First-principles data

low-density a-InGaZnO4 model with ρ = 4.75 g·cm⁻³, Zn atom (bonded to 3 O; 3.60 Å from the defect) at an O vacancy holding one H (charge -1; as H on metal; the missing O was bonded to 2 In and 1 Zn; nearest metals In at 1.4 Å, In at 2.4 Å, Zn at 2.6 Å, Ga at 3.1 Å and In at 3.7 Å) by r2SCAN meta-GGA (remark: such values missed their lab check; a learned potential made the glass; metals trap two of the electrons, and in HSE06 such forms are almost never as stable as charge +1) -> C_Q(⁶⁷Zn) 46.9 MHz, quadrupolar asymmetry parameter ηQ 0.71